InGaZnO4 (amorphous), O atom (neighbours In at 2.16 Å (which has 6 O), In at 2.19 Å (6 O), In at 2.20 Å (4 O), In at 2.24 Å (6 O); 3.47 Å from the defect) at interstitial H (charge -1; as H on metal; nearest metals Zn at 1.8 Å, In at 1.8 Å, In at 2.6 Å, In at 3.2 Å and Ga at 3.3 Å) / r2SCAN meta-GGA (remark: not checked against measurements; a learned potential made the glass; usually not the lowest form at this charge; includes a lasting rearrangement of the glass; without the cell's charged background, about 0.2 eV higher per unit of positive charge; with the core hole its sign may differ) / O 1s binding energy shift in the initial-state approximation, relative to the O mean in the pristine film -0.24 eV / defect-induced initial-state shift in the O 1s binding energy of the same atom -0.53 eV